Q: What does LDA give for W₃Si₄ (space group #139)?
A: The electronic density of states near the Fermi level (within about 0.2 eV) is 0.171 states/eV per atom.

Task: estimate the HSE06 result for GaCr (space group #198) (remark: not the ground state; doubtful).
Answer: electronic density of states near the Fermi level (within about 0.2 eV) 0.544 states/eV per atom

Task: estimate the PBEsol result for HfSeTe (space group #164).
Answer: electronic density of states near the Fermi level (within about 0.2 eV) 0.243 states/eV per atom

Q: What does HISS give for NbTa7 (space group P4/mmm)?
A: The electronic density of states near the Fermi level (within about 0.2 eV) is 1.056 states/eV per atom.

Q: What does r2SCAN give for Ti3Mg2 (space group R-3m)?
A: The electronic density of states near the Fermi level (within about 0.2 eV) is 1.042 states/eV per atom, the spin polarization near EF is -3.60 % and the maximum spin magnetic moment on a single atom is 1.070 Bohr magnetons.

Q: What does LDA give for VPd2 (space group Cmcm) (on the lattice of VCu2)?
A: The electronic density of states near the Fermi level (within about 0.2 eV) is 0.877 states/eV per atom.

Q: What does WC give for Si3Al5 (space group Cmmm) (on the lattice of Ga3Al5)?
A: The electronic density of states near the Fermi level (within about 0.2 eV) is 0.431 states/eV per atom.

Task: estimate the rVV10 result for Ni2AgGe (space group P4/mmm).
Answer: electronic density of states near the Fermi level (within about 0.2 eV) 0.689 states/eV per atom and mean Fermi velocity ⟨vF⟩ 3.206 10⁵ m/s

Q: What does PBEsol+SOC give for Y3Pd2Cu (space group P4/mmm)?
A: The electronic density of states near the Fermi level (within about 0.2 eV) is 0.613 states/eV per atom.

Task: estimate the WC result for NbPdGa (space group P-6m2).
Answer: electronic density of states near the Fermi level (within about 0.2 eV) 0.710 states/eV per atom and mean Fermi velocity ⟨vF⟩ 2.642 10⁵ m/s

Task: estimate the MS1 result for La2AgIn3 (space group P3m1).
Answer: electronic density of states near the Fermi level (within about 0.2 eV) 0.175 states/eV per atom

Q: What does TM give for PtMgLiSb (space group #216)?
A: The electronic density of states near the Fermi level (within about 0.2 eV) is 0.112 states/eV per atom.

Q: What does HSE12 give for TaLuC₂ (space group #166)?
A: The electronic density of states near the Fermi level (within about 0.2 eV) is 0.095 states/eV per atom.

Q: What does HSE06 give for IrV₂C (space group #160)?
A: The electronic density of states near the Fermi level (within about 0.2 eV) is 0.245 states/eV per atom and the mean Fermi velocity ⟨vF⟩ is 5.089 10⁵ m/s.

Q: What does r2SCAN give for CuPd₂Mg (space group #123)?
A: The electronic density of states near the Fermi level (within about 0.2 eV) is 0.200 states/eV per atom and the mean Fermi velocity ⟨vF⟩ is 8.300 10⁵ m/s.

Task: estimate the BEEF-vdW result for Cu₃BaO₄ (space group #65) (biaxially strained by +1% in the (010) plane).
Answer: electronic density of states near the Fermi level (within about 0.2 eV) 0.278 states/eV per atom, spin polarization near EF 11.00 %, maximum spin magnetic moment on a single atom 0.332 Bohr magnetons, strain energy 1.163 meV/atom and average in-plane normal stress (+ tensile, − compressive) 1.373 GPa

Task: estimate the AM05 result for ZnSnSe (space group P3m1).
Answer: electronic density of states near the Fermi level (within about 0.2 eV) 0.345 states/eV per atom and mean Fermi velocity ⟨vF⟩ 8.372 10⁵ m/s

Q: What does vdW-DF3-opt1 give for Cu₃PTe₄ (space group #215)?
A: The electronic density of states near the Fermi level (within about 0.2 eV) is 0.418 states/eV per atom.

Q: What does r2SCAN give for GaZn₂CuSr (space group #44)?
A: The electronic density of states near the Fermi level (within about 0.2 eV) is 0.472 states/eV per atom, the direction-averaged ωp is 5.766 eV and the ρ0λ averaged over transport directions is 11.58 10⁻¹⁶ Ω m².

Task: estimate the LDA result for Ag₃Ta (space group #187).
Answer: electronic density of states near the Fermi level (within about 0.2 eV) 0.489 states/eV per atom and mean Fermi velocity ⟨vF⟩ 6.259 10⁵ m/s

Q: What does PBEsol give for WP2 (space group C2/m)?
A: The electronic density of states near the Fermi level (within about 0.2 eV) is 0.275 states/eV per atom, the direction-averaged ωp is 2.833 eV and the ρ0λ averaged over transport directions is 27.24 10⁻¹⁶ Ω m².

Task: estimate the rev-vdW-DF2 result for CoZr₂Si₂ (space group #12).
Answer: electronic density of states near the Fermi level (within about 0.2 eV) 0.720 states/eV per atom

Q: What does LDA give for Ni₂YP₂ (space group #164)?
A: The electronic density of states near the Fermi level (within about 0.2 eV) is 0.711 states/eV per atom.

Q: What does TM give for RhVSb (space group #216) (at 5 gigapascals)?
A: The electronic density of states near the Fermi level (within about 0.2 eV) is 0.785 states/eV per atom, the mean Fermi velocity ⟨vF⟩ is 1.820 10⁵ m/s, the spin polarization near EF is 99.91 % and the maximum spin magnetic moment on a single atom is 1.083 Bohr magnetons.